Simulation summary

Compound  Symmetry  Case  Theory  Remark  Result
CrB-type CoY (010) surface  -  -  r2SCAN  -  O adsorption energy (r2SCAN) -2.26 eV; C adsorption energy (r2SCAN) 1.78 eV; E_ads(C) − E_ads(O) (r2SCAN) 4.032 eV
orthorhombic Ni2Fe (013) surface  Immm  slab: large  r2SCAN  -  O adsorption energy (r2SCAN) -0.472 eV
blossite (V2Cu2O7)  -  (110) face  r2SCAN  -  O adsorption energy (r2SCAN) 3.28 eV; Cl adsorption energy (r2SCAN) 0.43 eV; E_ads(O) − E_ads(Cl) (r2SCAN) 2.85 eV
trigonal Zr2YN3 (01-12) surface  P-3m1  slab: large  r2SCAN  -  O adsorption energy (r2SCAN) -1.128 eV
orthorhombic Bi3Rh (001) surface  Pnma  -  r2SCAN  -  O adsorption energy (r2SCAN) 0.977 eV; energy of adsorption of OOH (r²SCAN meta-GGA) 3.71 eV; atomic oxygen adsorption energy minus OOH adsorption energy from the r²SCAN meta-GGA -2.74 eV
C15 Fe2Hf (311) surface  -  -  r2SCAN  -  O adsorption energy (r2SCAN) -3.259 eV
orthorhombic ZrGe2 (021) surface  Cmcm  -  r2SCAN  -  O adsorption energy (r2SCAN) -1.007 eV
hexagonal BeNi3Ti2 (0001) surface  P63/mmc  -  r2SCAN  -  O adsorption energy (r2SCAN) -2.799 eV
YRh2  Fd-3m  -  r2SCAN  −1.98 eV and −2.62 eV on other faces  O adsorption energy (r2SCAN) -2.30 eV
LaCoSb2  P4/nmm  (101) surface  r2SCAN  -  O adsorption energy (r2SCAN) -1.97 eV; C adsorption energy (r2SCAN) 2.96 eV; E_ads(C) − E_ads(O) (r2SCAN) 4.928 eV
Y2Zr3Ge4  P21/c  (001) surface, slab: large  r2SCAN  -  O adsorption energy (r2SCAN) -3.42 eV
cubic ordered Ta0.25Nb0.75 (110) surface  Fm-3m  -  r2SCAN  -  O adsorption energy (r2SCAN) -2.652 eV
hexagonal GaFe3Si2 (10-10) surface  P6/mmm  -  r2SCAN  -  O adsorption energy (r2SCAN) -0.70 eV
monoclinic ZnNi3B2 (001) surface  C2/m  slab: large  r2SCAN  -  O adsorption energy (r2SCAN) 0.05 eV; energy of adsorption of CO (r²SCAN meta-GGA) -0.83 eV; atomic oxygen adsorption energy minus CO adsorption energy from the r²SCAN meta-GGA 0.88 eV
orthorhombic Mn3As (010) surface  Cmcm  -  r2SCAN  -  O adsorption energy (r2SCAN) 1.13 eV
monoclinic Bi2Pd3Ba (100) surface  C2/m  -  r2SCAN  -  O adsorption energy (r2SCAN) -0.193 eV; energy of adsorption of OOH (r²SCAN meta-GGA) 2.25 eV; atomic oxygen adsorption energy minus OOH adsorption energy from the r²SCAN meta-GGA -2.44 eV
FeSi-type MnSi (100) surface  -  -  r2SCAN  -  O adsorption energy (r2SCAN) -0.82 eV; C adsorption energy (r2SCAN) 2.13 eV; E_ads(C) − E_ads(O) (r2SCAN) 2.95 eV
rhombohedral Au3Pt2 (0001) surface  R-3m  -  r2SCAN  -  O adsorption energy (r2SCAN) 2.69 eV; energy of adsorption of CO (r²SCAN meta-GGA) -0.48 eV; atomic oxygen adsorption energy minus CO adsorption energy from the r²SCAN meta-GGA 3.167 eV
orthorhombic HfMgSc2 (010) surface  Pmmn  slab: large  r2SCAN  -  O adsorption energy (r2SCAN) -4.027 eV
WRh  Pmma  (001) surface  r2SCAN  -  O adsorption energy (r2SCAN) -1.25 eV; C adsorption energy (r2SCAN) 1.50 eV; E_ads(C) − E_ads(O) (r2SCAN) 2.751 eV
cubic ZrCu6O8 (110) surface  Fm-3m  -  r2SCAN  -  O adsorption energy (r2SCAN) 2.62 eV; energy of adsorption of OH (r²SCAN meta-GGA) 0.57 eV; atomic oxygen adsorption energy minus OH adsorption energy from the r²SCAN meta-GGA 2.04 eV
rock-salt ZrC  Fm-3m  (100) surface, slab: large  r2SCAN  -  O adsorption energy (r2SCAN) -0.30 eV; energy of adsorption of OH (r²SCAN meta-GGA) -0.10 eV; atomic oxygen adsorption energy minus OH adsorption energy from the r²SCAN meta-GGA -0.20 eV
orthorhombic Pd4Si  Cmmm  -  r2SCAN  +0.67 eV and +0.20 eV on other faces  O adsorption energy (r2SCAN) 1.27 eV
cubic Re2Mo3C (100) surface  P4132  -  r2SCAN  -  O adsorption energy (r2SCAN) -1.91 eV; N adsorption energy (r2SCAN) -2.15 eV; E_ads(N) − E_ads(O) (r2SCAN) -0.24 eV
monoclinic Ir2Th2Si (101) surface  C2/c  -  r2SCAN  -  O adsorption energy (r2SCAN) -2.72 eV; C adsorption energy (r2SCAN) 1.58 eV; E_ads(C) − E_ads(O) (r2SCAN) 4.299 eV
monoclinic Sn2CuSb3 (001) surface  Cm  slab: large  r2SCAN  -  O adsorption energy (r2SCAN) 0.618 eV; energy of adsorption of OOH (r²SCAN meta-GGA) 3.61 eV; atomic oxygen adsorption energy minus OOH adsorption energy from the r²SCAN meta-GGA -2.99 eV
tetragonal Co3Ti2Sc (110) surface  P4/mmm  -  r2SCAN  -  O adsorption energy (r2SCAN) -2.713 eV
hexagonal AlIrU (11-21) surface  P-62m  -  r2SCAN  -  O adsorption energy (r2SCAN) -2.822 eV; energy of adsorption of OOH (r²SCAN meta-GGA) 1.99 eV; atomic oxygen adsorption energy minus OOH adsorption energy from the r²SCAN meta-GGA -4.81 eV
orthorhombic Co3Mn (100) surface  Pmmn  -  r2SCAN  -  O adsorption energy (r2SCAN) -0.61 eV
orthorhombic Nb3C (100) surface  Pmmn  -  r2SCAN  -  O adsorption energy (r2SCAN) -3.272 eV
tetragonal WNb4Si3 (001) surface  I4/mcm  slab: large  r2SCAN  -  O adsorption energy (r2SCAN) -2.86 eV
hexagonal CuCaSb  P63/mmc  -  r2SCAN  -  O adsorption energy (r2SCAN) -1.318 eV; energy of adsorption of OOH (r²SCAN meta-GGA) 1.20 eV; atomic oxygen adsorption energy minus OOH adsorption energy from the r²SCAN meta-GGA -2.52 eV